Simulation summary

Ag [Fm-3m], Ir on Ag's site by DFT (r2SCAN) (remark: the same calculation in PBEsol missed its lab check) → isotropic elastic dipole (positive for lattice expansion) -3.0 eV